DFT results

Crystal, Symmetry, System, Functional, Remark, Result
wurtzite GaN, P63mc, "B on Ga's site next to Cd on Ga's site, charge 0, spin 1/2, about C1 symmetry, nucleus: N with 1 B at 1.61 Å, 2 Ga at 2.03 to 2.04 Å and 1 Cd at 2.35 Å, with the most spin", HSE06 hybrid DFT, -, l = 1 component of the spin population in the atom's PAW sphere 0.439 electrons
monoclinic Ga2O3, -, "substitutional vanadium impurity at the Ga site, charge +1, spin 1/2, on the Ga site with 6 O at a mean 2.00 Å, about Cs symmetry, nucleus: O with 1 V at 1.87 Å and 2 Ga at 1.89 Å, 1.87 Å from the atom with the most spin", HSE06 hybrid DFT, -, l = 1 component of the spin population in the atom's PAW sphere -0.024 electrons
Si2N2O, Cmc21, "Sc on Si's site, charge 0, spin 1/2, about C1 symmetry, nucleus: O with 2 Si at 1.62 to 1.64 Å, 2.7 Å from the atom with the most spin", HSE06 hybrid DFT, -, l = 1 component of the spin population in the atom's PAW sphere 0.025 electrons
wurtzite AlN, P63mc, "Pt on Al's site, charge +2, spin 1/2, about Cs symmetry, nucleus: N with 3 Al at 1.90 to 1.95 Å and 1 Pt at 1.97 Å, 1.97 Å from the atom with the most spin, mean of 2 alike", HSE06 hybrid DFT, -, l = 1 component of the spin population in the atom's PAW sphere 0.129 electrons
cubic Y2O3, Ia-3, "N-Ca pair (N_O–Ca_Y), charge +2, spin 1, on the Y site with 6 O at a mean 2.28 Å, about C1 symmetry, nucleus: O with 4 Y at 2.28 to 2.31 Å, 2.89 Å from the atom with the most spin", HSE06 hybrid DFT, -, l = 1 component of the spin population in the atom's PAW sphere 0.021 electrons
alpha-Al2O3, R-3c, "Zn-N pair (Zn_Al–N_O), charge +1, spin 1/2, about C1 symmetry, nucleus: O with 3 Al at 1.83 to 1.94 Å and 1 Zn at 2.01 Å, 2.99 Å from the atom with the most spin", HSE06 hybrid DFT, this charge is never the stable one, l = 1 component of the spin population in the atom's PAW sphere 0.022 electrons
monoclinic ZrO2, P21/c, "Ru on Zr's site, charge 0, spin 1, about C1 symmetry, nucleus: O with 3 Zr at 2.07 to 2.15 Å, 2.8 Å from the atom with the most spin", HSE06 hybrid DFT, -, l = 1 component of the spin population in the atom's PAW sphere 0.018 electrons
polar orthorhombic HfO2, Pca21, "vacancy-Si pair (Vac_O–Si_Hf), charge +1, spin 1/2, on the O site with 4 Hf at a mean 2.18 Å, about C1 symmetry, nucleus: O with 4 Hf at 2.12 to 2.23 Å, 2.21 Å from the atom with the most spin", HSE06 hybrid DFT, the electron may be partly the host's own, l = 1 component of the spin population in the atom's PAW sphere 0.013 electrons
rock-salt MgO, -, "vacancy-B pair (Vac_O–B_Mg), charge 0, spin 1/2, about Cs symmetry, nucleus: O with 5 Mg at 1.98 to 2.06 Å, 2.75 Å from the atom with the most spin", HSE06 hybrid DFT, -, l = 1 component of the spin population in the atom's PAW sphere 0.010 electrons
rutile SnO2, -, "substitutional Ag impurity at the Sn site (Ag_Sn), charge 0, spin 1/2, about C2h symmetry, nucleus: O with 1 Ag at 2.03 Å and 2 Sn at 2.07 to 2.09 Å, 2.03 Å from the atom with the most spin, mean of 2 alike", HSE06 hybrid DFT, -, l = 1 component of the spin population in the atom's PAW sphere 0.032 electrons
4H-SiC, -, "N-Ti pair (N_i–Ti_Si), 4H polytype, charge +2, spin 1/2, on the quasi-cubic site of Si, about Cs symmetry, nucleus: N with 1 C at 1.26 Å, 1 Si at 1.83 Å and 1 Ti at 2.15 Å, part of the defect and with the most spin", HSE06 hybrid DFT, -, l = 1 component of the spin population in the atom's PAW sphere 0.378 electrons
zircon-type HfSiO4, -, "Ti-Al pair (Ti_Hf–Al_Si), charge +1, spin 1, about C1 symmetry, nucleus: O with 1 Al at 1.76 Å, 1 Ti at 1.95 Å and 1 Hf at 2.81 Å, 2.89 Å from the atom with the most spin", HSE06 hybrid DFT, -, l = 1 component of the spin population in the atom's PAW sphere 0.537 electrons
tetragonal GeO2, -, "Ga-Al pair (Ga_Ge–Al_Ge), charge 0, spin 1, about Cs symmetry, nucleus: O with 2 Ge at 1.86 to 1.88 Å and 1 Al at 1.87 Å, 2.62 Å from the atom with the most spin, mean of 2 alike", HSE06 hybrid DFT, -, l = 1 component of the spin population in the atom's PAW sphere 0.025 electrons
h-BN, P63/mmc, "Be on B's site next to C on B's site, at the measured lattice, charge -1, spin 1/2, about Cs symmetry, nucleus: N with 1 C at 1.40 Å and 2 B at 1.44 to 1.46 Å, 1.4 Å from the atom with the most spin", HSE06 hybrid DFT, -, l = 1 component of the spin population in the atom's PAW sphere -0.011 electrons
HfZrO4, Pc, "substitutional Y impurity at the Zr site (Y_Zr), polar orthorhombic phase, Hf and Zr in alternate (001) planes, charge +1, spin 1, about C1 symmetry, nucleus: O with 2 Hf at 2.11 to 2.15 Å, 1 O at 2.34 Å and 1 Y at 2.39 Å, 2.95 Å from the atom with the most spin", HSE06 hybrid DFT, "a lower, rearranged state exists", l = 1 component of the spin population in the atom's PAW sphere 0.517 electrons
rutile TiO2, P42/mnm, "F on O's site next to Mg on Ti's site, charge 0, spin 1/2, about C1 symmetry, nucleus: Ti with 6 O at 1.85 to 2.11 Å, 2.11 Å from the atom with the most spin", HSE06 hybrid DFT, this charge is never the stable one, l = 1 component of the spin population in the atom's PAW sphere -0.003 electrons; integrated d spin density inside the atomic PAW sphere -0.020 electrons
alpha-quartz SiO2, -, "Na-C pair (Na_i–C_O), charge 0, spin 1/2, about C1 symmetry, nucleus: O with 2 Si at 1.61 to 1.62 Å, 2.79 Å from the atom with the most spin", HSE06 hybrid DFT, -, l = 1 component of the spin population in the atom's PAW sphere 0.022 electrons
beta-Si3N4, -, "Ge-B pair (Ge_Si–B_Si), charge 0, spin 1/2, about Cs symmetry, nucleus: N with 1 B at 1.69 Å, 1 Si at 1.81 Å and 1 Ge at 1.89 Å, with the most spin", HSE06 hybrid DFT, -, l = 1 component of the spin population in the atom's PAW sphere 0.507 electrons